When a free-standing (111) film of 8 cation layers cut from polar orthorhombic (Pca21) ZrO2 (polar axis c, with 4 H2O taken up on each face and 1 × (H⁺ taken off on the positive face and H⁺ added on the negative face) per 46 Å² cell) is calculated with r²SCAN+rVV10 (remark: not checked against measurements), the mean bond length of O bound to 3 cations (at the polarization's negative face) is 2.13 Å, the mean Bader charge of O bound to 3 cations (at the polarization's negative face) is -1.32 e, the mean bond length of O bound to 4 cations (at the polarization's negative face) is 2.18 Å, the mean Bader charge of O bound to 4 cations (at the polarization's negative face) is -1.34 e, the mean bond length of OH bound to 1 cation (at the polarization's negative face) is 2.18 Å and the mean Bader charge of OH bound to 1 cation (at the polarization's negative face) is -0.69 e.